First-principles data

* tetragonal Pt4MoW (space group P4/mmm, #123): PBEsol volume 15.0 Å³ per atom
* tetragonal YSm2Zn (space group P4mm, #99), in the MgSm2Y lattice: HISS density of states within about 0.2 eV of the Fermi level 0.705 states/eV per atom, spin polarisation near the Fermi level 7.82 %, largest spin moment on one atom 6.365 μB
* hexagonal CuSn (space group P6/mmm, #191): PET-OMat-S (machine-learned potential) energy relative to the P63/mmc structure 55.82 meV/atom
* GaIn3As2BiSb (space group Cm): PBEsol lowest optical phonon at the zone centre (negative if imaginary) 23.63 cm⁻¹
* orthorhombic W3TiCN3 (space group Amm2, #38): PBEsol elastic Debye temperature 656.6 K
* GeAlSbSe (space group P3m1): rVV10 mean electron effective mass 0.18 electron masses
* hexagonal Co3Si (space group P63/mmc, #194): PET-MAD-S 1.6 (machine-learned potential) lowest optical phonon at the zone centre (negative if imaginary) 73.28 cm⁻¹
* monoclinic Ga2Li2STe3 (space group C2, #5): PBEsol mean electron effective mass 0.44 electron masses
* Ta5Ti3C4 (space group Cm): PBEsol density of states within about 0.4 eV of the Fermi level 0.639 states/eV per atom, highest zone-centre vibration of the computed cell 722.6 cm⁻¹
* tetragonal CdLi2I4 (space group I-42m, #121): B3LYP+SOC volume 41.0 Å³ per atom
* monoclinic Au5Pt (space group C2/m, #12): PBEsol lowest optical phonon at the zone centre (negative if imaginary) 62.37 cm⁻¹
* tetragonal IrMo (space group P4/mmm, #123), in the VIr lattice: SCAN density of states within about 0.2 eV of the Fermi level 0.371 states/eV per atom, mean Fermi velocity 8.983 10⁵ m/s
* ZrTe2 (space group Fd-3m): PBEsol (remark: without LO-TO splitting) highest zone-center phonon frequency 206 cm⁻¹
* In4NSb2As (space group Pm): SevenNet-l3i5 (machine-learned potential) transverse speed of sound in a polycrystal 1.693 km/s, elastic Debye temperature 184.7 K
* SnGe5Si2 (space group Cmm2), +4.5% biaxial strain in the (001) plane, other dimensions held: GFN1-xTB (tight binding) lowest optical phonon at the zone centre (negative if imaginary) 66.39 cm⁻¹
* Ruddlesden-Popper barium orthostannate (space group I4/mmm, #139), ε_[001] = +0.5%, uniaxial: PBEsol energy relative to the unstrained cell 0.182 meV/atom, uniaxial stress, positive in tension 0.801 GPa